formula & space group & case & lab value & method & remark & result \\
\hline
InGaAsSb & R3m & indium-site tin, substituted fraction x = 1/7 & - & DFT-PBE & - & a-axis lattice constant 4.401 Å; length of lattice vector c 21.68 Å; doped-site bond distance d$_{avg}$, averaged over the 4 nearest neighbours 2.777 Å; lattice volume change on a per-atom basis 0.786 % \\
Ce$_{2}$BiO$_{2}$(101) slab & I4/mmm & 7.6 Å thin film & - & DFT-PBEsol & - & mean nearest-neighbour distance 2.425 Å; vertical distance between the film's topmost and bottommost nuclei 5.927 Å; smallest interatomic separation 2.171 Å \\
nickel (Ni) & Fm-3m & - & bulk modulus 177.3 GPa (293 K, unmagnetised, soft) & DFT (r2SCAN) & - & B$_{0}$ 219 GPa \\
SnSSe & P3m1 & sheet, 1 monolayer & - & DFT (LDA) & doubtful & ionization potential (IP) 6.15 eV \\
Zn5S2Se2Te & R3m & - & - & DFT-PBEsol & - & V/N 22.2 Å³/atom \\
Cs$_{2}$NaScI$_{6}$(110) slab & Fm-3m & 16.8 Å thin film & - & DFT-PBEsol & - & ionization potential (IP) 5.75 eV \\
SiTiN$_{2}$ & R-3m & - & - & DFT-PBE & doubtful & average band velocity magnitude at E$_{F}$ 3.560 10⁵ m/s \\
Co2PdNi & Pmmm & (110) surface, 8.3 Å film & - & EAM (force field) & - & E$_{surf}$ 1.71 J m⁻² \\
Ti6CN5 & C2/m & - & - & PET-OMat-S (machine-learned potential) & - & lowest Γ-point phonon frequency excluding acoustic modes (imaginary reported as negative) 182.8 cm^-1 \\
willemite-II Si3N4 & I-43d & - & - & DFT-PBEsol & - & a-axis lattice constant 6.474 Å \\
NaCl-type lutetium bismuthide(001) slab & - & 18.4 Å thin film & - & DFT (r2SCAN) & - & electron work function 4.03 eV \\
WMoGeSi$_{3}$(010) slab & Amm2 & 6.8 Å thin film & - & DFT-PBEsol & - & average DOS within approximately ±0.2 eV of the Fermi level 0.745 states/eV per atom \\
In3GaAl2Sb6 & Cm & Cd substituting for In (site 2 of 3), 16.7% Cd & - & TPSS & - & calculated largest energy gap near the Fermi level 0.214 eV; calculated highest occupied to lowest unoccupied eigenvalue gap 0.000 eV \\
epsilon-indium monoselenide & - & sheet, 2L & - & PBE+D3(BJ) & - & harmonic mean of the directional hole effective masses 2.335 m0 \\
Al$_{2}$NP & R3m & aluminum-site germanium (4-fold site), substituted fraction x = 1/14 & - & PBE+D3(BJ) & - & a-axis lattice constant 3.433 Å; length of lattice vector c 17.39 Å; d$_{avg}$ (doped site to nearest atom) 1.972 Å; lattice volume change on a per-atom basis -0.409 % \\
SnBiSbTe4 & R3m & sheet, 1 layer & - & rev-vdW-DF2 & doubtful & electron affinity χ 4.47 eV \\
CdZn$_{2}$O$_{3}$ & P3m1 & neutral missing zinc atom (site 3 of 4), 48 atoms/cell & - & DFT-PBEsol & doubtful: the moment doesn't fit the electron count, so bands are partly filled on this k-mesh & total magnetization of the cell 1.72 μB; largest atomic spin magnetic moment 0.273 μB \\
AgCrSTe & Cm & - & - & DFT-PBEsol & - & largest atomic spin magnetic moment 2.652 μB \\
IrPdGe & P4/nmm & neutral palladium-on-iridium antisite defect, vs. pure elements, 24 atoms/cell & - & DFT (r2SCAN) & doubtful: it includes the strain energy of another functional's geometry & E$_{f}$ -0.77 eV \\
Tl$_{2}$CO(11-20) slab & P3m1 & 7.7 Å thin film & - & DFT-PBE & doubtful: the gap is so narrow that the bands may be crossed or inverted & calculated VBM–CBM gap 0.02 eV \\
Al$_{3}$Ta$_{3}$N$_{8}$ & R-3m & nitrogen-site phosphorus (next to 3 Al and 1 Ta), substituted fraction x = 1/16 & - & SevenNet-l3i5 (machine-learned potential) & - & energy of substitution 2.69 eV \\
rock-salt calcium sulphide(110) slab & - & 10.0 Å thin film & - & AM05 & doubtful & electron affinity χ 2.85 eV \\
Rb$_{2}$In$_{2}$Br$_{3}$F$_{3}$ & R3m & - & - & PET-MAD-S 1.6 (machine-learned potential) & - & V/N 27.3 Å³/atom \\
TiBrCl & P4/nmm & - & - & DFT (LDA) & - & a-axis lattice constant 4.410 Å; length of lattice vector c 6.215 Å \\